Computed values

According to GGA-PBE, monoclinic zinc indium aluminum oxide (Zn2InAl3O8) (space group Cm) (-4.5% biaxial strain in the (100) plane) has a maximum distance from Al to its first-shell neighbors of 1.999 angstrom and a perpendicular strain ε_⊥ along the (100) normal of 3.203 %.
According to GGA-PBE, a sheet of WS2 (+0.5% biaxial strain in its plane) has a conduction-band effective mass of 0.30 m_e.
According to GGA-PBEsol, orthorhombic intermetallic NiCuSn2 (space group Pmma) has a density of states within about 0.2 eV of the Fermi energy of 0.426 states/eV per atom.
According to DFT-LDA, Ge3C (space group P-6m2) has a lowest optical-branch frequency at the BZ center (negative for an imaginary mode) of 54.59 1/cm.